When Hf3Ti2Al4 [C2/m] is calculated with r2SCAN, the average volume of hafnium atoms by Bader partitioning is 17.8 Å³, the average volume of titanium atoms by Bader partitioning is 13.5 Å³ and the average volume of aluminum atoms by Bader partitioning is 20.8 Å³.
When ZnSnAs2 [P-4m2] is calculated with r2SCAN+rVV10, the average volume of zinc atoms by Bader partitioning is 16.0 Å³, the average volume of tin atoms by Bader partitioning is 24.6 Å³ and the average volume of arsenic atoms by Bader partitioning is 29.6 Å³.
When Ca4Cu2Ag5 [P2/m] is calculated with r2SCAN, the average volume of calcium atoms by Bader partitioning is 14.8 Å³, the average volume of copper atoms by Bader partitioning is 22.6 Å³ and the average volume of silver atoms by Bader partitioning is 28.9 Å³.
We ran r2SCAN on Cr2(CN2)3 [R-3c] and found that its average volume of chromium atoms by Bader partitioning is 8.2 Å³, its average volume of carbon atoms by Bader partitioning is 5.9 Å³ and its average volume of nitrogen atoms by Bader partitioning is 14.6 Å³.
When Y5Si3N9 [Cmce] is calculated with r2SCAN, the average volume of yttrium atoms by Bader partitioning is 13.2 Å³, the average volume of silicon atoms by Bader partitioning is 3.0 Å³ and the average volume of nitrogen atoms by Bader partitioning is 15.5 Å³.
When Bi2(SeO3)3 [P2_1/c] is calculated with r2SCAN, the average volume of bismuth atoms by Bader partitioning is 17.9 Å³, the average volume of selenium atoms by Bader partitioning is 15.8 Å³ and the average volume of oxygen atoms by Bader partitioning is 15.0 Å³.
We ran r2SCAN+rVV10 on Li3CeTe3 [R-3] and found that its average volume of lithium atoms by Bader partitioning is 4.1 Å³, its average volume of cerium atoms by Bader partitioning is 22.7 Å³ and its average volume of tellurium atoms by Bader partitioning is 55.5 Å³.
When CsAuTe3 [C2/c] is calculated with r2SCAN+rVV10, the average volume of cesium atoms by Bader partitioning is 38.3 Å³, the average volume of gold atoms by Bader partitioning is 30.2 Å³ and the average volume of tellurium atoms by Bader partitioning is 39.7 Å³.
When Cs2LiAsBr6 [Fm-3m] is calculated with r2SCAN+rVV10, the average volume of cesium atoms by Bader partitioning is 36.9 Å³, the average volume of lithium atoms by Bader partitioning is 4.0 Å³, the average volume of arsenic atoms by Bader partitioning is 15.5 Å³ and the average volume of bromine atoms by Bader partitioning is 36.3 Å³.
When Ti3NbGa [P2_1/m] is calculated with r2SCAN, the average volume of titanium atoms by Bader partitioning is 13.4 Å³, the average volume of niobium atoms by Bader partitioning is 23.1 Å³ and the average volume of gallium atoms by Bader partitioning is 21.1 Å³.
We ran r2SCAN on CuPt-type PtAg and found that its average volume of platinum atoms by Bader partitioning is 17.4 Å³ and its average volume of silver atoms by Bader partitioning is 14.7 Å³.
When Zr2ZnAl2 [C2/m] is calculated with r2SCAN, the average volume of zirconium atoms by Bader partitioning is 17.1 Å³, the average volume of zinc atoms by Bader partitioning is 22.6 Å³ and the average volume of aluminum atoms by Bader partitioning is 17.9 Å³.
We ran r2SCAN on Fe2Pt3Cu [P4/mmm] and found that its average volume of iron atoms by Bader partitioning is 9.9 Å³, its average volume of platinum atoms by Bader partitioning is 17.5 Å³ and its average volume of copper atoms by Bader partitioning is 10.3 Å³.
When ScRhGa3 [Pm-3m] is calculated with r2SCAN, the average volume of scandium atoms by Bader partitioning is 11.1 Å³, the average volume of rhodium atoms by Bader partitioning is 19.3 Å³ and the average volume of gallium atoms by Bader partitioning is 16.6 Å³.
When Ca8Pd2Au3 [Cmmm] is calculated with r2SCAN, the average volume of calcium atoms by Bader partitioning is 16.7 Å³, the average volume of palladium atoms by Bader partitioning is 49.6 Å³ and the average volume of gold atoms by Bader partitioning is 42.6 Å³.
When Tl2PtU3O12 [R-3m] is calculated with r2SCAN, the average volume of thallium atoms by Bader partitioning is 36.8 Å³, the average volume of platinum atoms by Bader partitioning is 12.2 Å³, the average volume of uranium atoms by Bader partitioning is 14.4 Å³ and the average volume of oxygen atoms by Bader partitioning is 15.8 Å³.
We ran r2SCAN on Pd5AuAl3 [P6_3/mcm] and found that its average volume of palladium atoms by Bader partitioning is 18.8 Å³, its average volume of gold atoms by Bader partitioning is 18.4 Å³ and its average volume of aluminum atoms by Bader partitioning is 6.9 Å³.
When fredrikssonite (Mg2MnO2(BO3)) is calculated with r2SCAN+U, the average volume of magnesium atoms by Bader partitioning is 4.5 Å³, the average volume of manganese atoms by Bader partitioning is 7.9 Å³, the average volume of boron atoms by Bader partitioning is 1.5 Å³ and the average volume of oxygen atoms by Bader partitioning is 13.4 Å³.
We ran r2SCAN on Ta2Ru5ZnB2 [P4/mbm] and found that its average volume of tantalum atoms by Bader partitioning is 12.8 Å³, its average volume of ruthenium atoms by Bader partitioning is 15.3 Å³, its average volume of zinc atoms by Bader partitioning is 10.8 Å³ and its average volume of boron atoms by Bader partitioning is 7.0 Å³.
We ran r2SCAN on MoRu2 [C2/m] and found that its average volume of molybdenum atoms by Bader partitioning is 13.3 Å³ and its average volume of ruthenium atoms by Bader partitioning is 14.7 Å³.
We ran r2SCAN on ZrNbSb [Pnma] and found that its average volume of zirconium atoms by Bader partitioning is 16.6 Å³, its average volume of niobium atoms by Bader partitioning is 19.0 Å³ and its average volume of antimony atoms by Bader partitioning is 27.3 Å³.
When La2YInN [P4/mmm] is calculated with r2SCAN+rVV10, the average volume of lanthanum atoms by Bader partitioning is 24.4 Å³, the average volume of yttrium atoms by Bader partitioning is 18.9 Å³, the average volume of indium atoms by Bader partitioning is 43.4 Å³ and the average volume of nitrogen atoms by Bader partitioning is 15.5 Å³.
We ran r2SCAN on Ba4Sr15La [P4/mmm] and found that its average volume of barium atoms by Bader partitioning is 53.2 Å³, its average volume of strontium atoms by Bader partitioning is 54.9 Å³ and its average volume of lanthanum atoms by Bader partitioning is 110.1 Å³.
We ran r2SCAN on V5Ru6Ga [Cmmm] and found that its average volume of vanadium atoms by Bader partitioning is 9.2 Å³, its average volume of ruthenium atoms by Bader partitioning is 17.2 Å³ and its average volume of gallium atoms by Bader partitioning is 11.1 Å³.